Simulation summary

When a Cl atom (bonded to Ta; Cl-Ta 2.35 Å; one of 4 alike) of intact adsorbed TaCl5 on hydroxylated α-cristobalite SiO2(101) (single silanols, 4.9 OH/nm²) (coverage 0.61 per nm²) is calculated with r²SCAN ΔSCF on r²SCAN+rVV10 geometries (remark: not checked against measurements), the Cl 2p3/2 core-level binding energy shift ΔEB referenced to Cl in the 2.27 Å Cl–Ta bond of the free TaCl5 molecule is -1.50 eV, the initial-state part of the Cl 2p3/2 shift (relative to Cl bonded to Ta in gaseous TaCl5, 2.27 Å from its heavy neighbour) is -0.83 eV and the final-state (screening) part of the Cl 2p3/2 shift (relative to Cl bonded to Ta in gaseous TaCl5, 2.27 Å from its heavy neighbour) is -0.67 eV.